According to SevenNet-0 (machine-learned potential), Sr2HfTaO6 (P4/mmm) has a mean atomic volume of 13.8 Å³/atom.
According to PBEsol, ZnCd₂MgTe₄ (Pm) has a calculated Eg (direct) of 0.963 eV.
According to PET-MAD-S 1.6 (machine-learned potential), TiNbSi2 (Immm) has a lowest zone-centre optic mode frequency (negative when imaginary) of -73.35 cm^-1.
Experiment gives RbF (rock salt, Fm-3m) a density of 3.843 g/cm³ (polycrystal). According to PBE, rubidium fluoride (P6₃/mmc) has a mass density of 3.043 g/cm^3, a mean nearest-neighbour distance of 2.775 Å, a unit-cell edge length a of 4.806 Å, a lattice constant c of 5.699 Å and a minimum nearest-neighbour distance for Rb of 2.775 Å.
According to PBEsol, Pt2AgCu5 (Cmmm) (+1.5% biaxial strain in the (010) plane, other dimensions held) has a calculated band-gap energy of 0.00 eV.
At the PBE0@PBE level, Cs2InBiBrCl5 (I4mm) (-2.25% uniaxial strain along [001], other dimensions held) shows a calculated band-gap energy of 2.34 eV.
According to PBEsol, Ni₂Pd₂GeSi₃ (Pm) has a mean atomic volume of 13.8 Å³/atom.
At the PBE level, MoHfN₂ (P6̄m2) (ε_[11̄00] = -2%, uniaxial) shows a calculated band-gap energy of 0.00 eV.
At the PBE level, Na2SrSnO4 (P-6m2) shows an electron effective mass m* of 0.44 m₀.
At the r2SCAN level, Sc₂InN₃ (I4/mmm) shows a shear modulus (VRH average) of 136.4 GPa, a VRH Young's modulus of 334.1 GPa, a C11 of 407.6 GPa, a C12 of 78.69 GPa and a C13 of 126.5 GPa.
At the SevenNet-0 (machine-learned potential) level, Ga₃AlAs₂Bi₂ (Cm) shows a mean atomic volume of 28.2 Å³/atom.
According to AM05, LaLu2SbO6 (R32) (remark: doubtful: it includes the strain energy of another functional's geometry) has a ΔEf of -2.83 eV/atom.